Calculated properties

harmonic transition-state theory on r²SCAN+rVV10//rev-vdW-DF2 gives MoCl4* dissociation to MoCl3* + Cl* on B/Mo(110) with 23.2 B atoms/nm² (1.12 nm² cell) (remark: the same calculation in rev-vdW-DF2 missed its lab check on clean surfaces' barriers; the barrier may be too low, as DFT didn't follow the whole path; may be too fast, as any rise to the separated fragments isn't counted) a log10 of the reactive sticking coefficient at 300 °C of 0.0.
LAK predicts that B20 RhGe (space group P213) (r2SCAN structure) has a ρ₀λ product (constant mean free path approximation) of 62.3 ×10⁻¹⁶ Ω m².
HSE predicts that an oxygen divacancy (Va_{O}–Va_{O}) in ZnO (net spin 1 μB at charge +1 and 0 μB at charge 0) (remark: one charge is never the lowest (negative U); the pair isn't bound at some charges) has a (+/0) level relative to the valence band maximum of 1.56 eV and a (+/0) level's depth below the conduction band minimum of 0.99 eV.
transition-state theory on optB88-vdW//r²SCAN+rVV10 (no better than guessing on published processes) predicts that the initial uptake of MoO2Cl2 after the inhibitor (dimethylamino)trimethylsilane (100 Pa; a layer with a one-molecule gap in each cell wherever it stays) on Ru(0001), with a full layer of H in fcc hollows versus amorphous HfO2 with 6.7 OH per nm² (precursor at 10 Pa) (remark: r2SCAN+rVV10 missed its lab check on sticking probabilities; first steps on ideal surfaces, not a film's selectivity; one patch of a glass that a learned potential made; the limits are for a further step that takes 1 s or no time; this approach missed its lab check on selectivity) has a lower limit of log10 of the uptake rate on H-covered Ru over that on HfO2 (250 °C) of -16.8 and a upper limit of log10 of the uptake rate on H-covered Ru over that on HfO2 (250 °C) of -10.6.